{"formula": "InMn2GaO6", "sg": "R3", "case": "neutral In-on-Mn antisite (site 1 of 2), 40-atom cell, from the pure elements", "xc": "DFT (r2SCAN)", "E_f [eV]": 1.45}
{"formula": "TaPtSi", "sg": "Pnma", "xc": "DFT (PBEsol)", "V/N [Å^3/atom]": 14.9}
{"formula": "Y₂ZrO₅", "sg": "C2/c", "case": "Cl_O (site 3 of 3), 1 in 20", "xc": "DFT (PBEsol)", "net spin magnetization integrated over the cell [Bohr magnetons]": 1, "largest local spin magnetic moment μ_spin [Bohr magnetons]": 0.166}
{"formula": "SrCuS₂", "sg": "Cmcm", "case": "(001) facet, 4.5 Å film", "xc": "PBEsol+DMFT", "calculated band gap [eV]": 0.64}
{"formula": "Au₂Zn₃", "sg": "P3̄m1", "xc": "DFT (r2SCAN)", "N(E) within ~0.4 eV of EF [states/eV per atom]": 0.321}
{"formula": "Sc₄Rh₂AuCu", "sg": "R3̄m", "case": "Pd_Cu, 1 in 4", "xc": "hybrid DFT (HSE06)", "N(E) within ~0.4 eV of EF [states/eV per atom]": 0.457}
{"formula": "In₂Ga₂PAs₃", "sg": "Pm", "case": "V_In⁰ (next to 3 As and 1 P), 32-atom cell, from the pure elements", "xc": "DFT (PBEsol)", "E_f [eV]": 3.13}
{"formula": "Ru₆IrAg", "sg": "P4/mmm", "xc": "DFT (r2SCAN)", "N(E) within ~0.4 eV of EF [states/eV per atom]": 1.132}
{"formula": "LiFeHfTiO₆", "sg": "R3", "xc": "DFT (PBEsol)", "formation enthalpy [eV atom⁻¹]": -2.58}
{"formula": "Pd₆AgBi", "sg": "P4/mmm", "case": "V_Bi⁰, 32-atom cell", "xc": "r2SCAN+SOC", "N(E) within ~0.4 eV of EF [states/eV per atom]": 0.858}
{"formula": "CdIn₂O₄", "sg": "I4₁/amd", "case": "Si_O, 1 in 16", "xc": "TPSS", "remark": "doubtful: the moment doesn't fit the electron count, so bands are partly filled on this k-mesh", "net spin magnetization integrated over the cell [Bohr magnetons]": 0.561, "largest local spin magnetic moment μ_spin [Bohr magnetons]": 0.119}
{"formula": "MgLaNO", "sg": "Pca2₁", "case": "(100) facet, 14.2 Å film", "xc": "r2SCAN+D3(BJ)-ATM", "surface energy σ [J/m²]": 1.02}
{"formula": "SrPtSb", "sg": "P-6m2", "case": "(11-20) surface, 9.0 Å film", "xc": "MS-B86bl", "N(E) within ~0.2 eV of EF [states/eV per atom]": 0.689}
{"formula": "InSn", "sg": "Pmmn", "case": "(001) facet, 20.1 Å film", "xc": "hybrid DFT (HSE06)", "N(E) within ~0.2 eV of EF [states/eV per atom]": 0.354}
{"formula": "NbMoS₂Se₂", "case": "nanosheet", "xc": "WC", "N(E) within ~0.4 eV of EF [states/eV per atom]": 0.554}
{"formula": "MAX-phase Zr₂InN", "case": "P_N, 1 in 8", "xc": "DFT (r2SCAN)", "N(E) within ~0.4 eV of EF [states/eV per atom]": 0.398}
{"formula": "VNbW₂O₁₀", "sg": "P4mm", "case": "Vac_O⁰ (next to 1 V), 28-atom cell", "xc": "CAM-B3LYP", "calculated energy separation between the highest filled and lowest empty states [eV]": 3.744, "net spin magnetization integrated over the cell [Bohr magnetons]": 2, "largest local spin magnetic moment μ_spin [Bohr magnetons]": 1.639}
{"formula": "YSc2InN4", "sg": "P2/m", "xc": "r2SCAN+rVV10", "hole effective mass mh* harmonically averaged over directions [m_e]": 0.440}
{"formula": "Ca2MgAg3", "sg": "P-3m1", "xc": "vdW-DF2", "N(E) within ~0.4 eV of EF [states/eV per atom]": 0.530}
{"formula": "Pd4NiCuSn2", "sg": "Pmmm", "xc": "HSE12s", "N(E) within ~0.4 eV of EF [states/eV per atom]": 0.298}
{"formula": "MnCo₂Sn", "sg": "Fm3̄m", "case": "Ga_Sn, 1 in 8", "xc": "DFT (r2SCAN)", "unit-cell parameter a [Å]": 5.920, "mean dopant-site bond length (CN = 8) [Å]": 2.503, "ΔV_atom/V_atom [%]": -1.532}
{"formula": "LaRuCoB2", "sg": "I-4m2", "case": "(100) surface, 9.4 Å film", "xc": "DFT (PBEsol)", "N(E) within ~0.2 eV of EF [states/eV per atom]": 0.523}
{"formula": "TiVO₄", "sg": "Pmc2₁", "xc": "LDA+U", "magnetization M [Bohr magnetons per atom]": 0.17}
{"formula": "MgCu4Sn-type MgLaNi₄", "case": "V_La⁰, 24-atom cell", "xc": "DFT (r2SCAN)", "average outward displacement of the defect's nearest neighbors [Å]": -0.186, "maximum change in position of a host atom [Å]": 0.825}